First-principles data

| compound | symmetry | case | functional | remark | result |
|---|---|---|---|---|---|
| fully passivated Si(100)-2×1 with one NH2 on each dimer atom along one side of the row and one H on each along the other | - | band of the symmetric N-H stretch of NH2 bonded to Si (2 modes per cell) at the reacting site before the step N-H* + Hf(NEtMe)4 → N-Hf(NEtMe)3* + HNEtMe, cell covering 1.2 square nanometres | PBEsol | - | mean bond distance of the stretching bonds 1.024 Å |
| hexagonal lanthanum oxide | - | aluminum replacing lanthanum paired with nitrogen replacing oxygen (Al(La)–N(O)), energetically preferred configuration in each charge state | HSE06 | the supercell may bias an open shell's anisotropy; not checked against measurements | lowest of the three principal elastic dipole components, charge +4, Fermi level pinned to the VBM (positive = lattice dilation) 1.7 eV; intermediate principal value of the elastic dipole tensor (positive = expansive) for charge state +4, Fermi level at the VBM 6.8 eV; highest principal component of the elastic dipole tensor, P_max (charge state +4, Fermi level at the valence band maximum, positive for expansion of the host) 15.3 eV |
| InAs (indium arsenide) | #216 | under [221] uniaxial tensile stress | r²SCAN | this method missed its lab check | ideal tensile strength σ_ideal at the first Cauchy stress maximum 10.1 GPa; σ_ideal/E 0.117 |
| HfO2 | Pca21 | N on O's site next to Ta on Hf's site, in its lowest form at each charge | HSE06 | the supercell may bias an open shell's anisotropy; not checked against measurements | slope of defect formation energy vs. (001) biaxial tensile strain, charge state +1, Fermi level at VBM 40 meV/%; strain sensitivity of the charged-state formation energy at the VBM, q = +1, uniaxial tensile stress along [100], signed per unit tensile strain -8 meV/% |